With DFT (PBEsol), we obtain for LaY (#123) (remark: doubtful: the cell and its end members may not have kept one structure) an alloy formation energy referenced to the Fm-3m phases of lanthanum and yttrium of 4.247 meV per atom.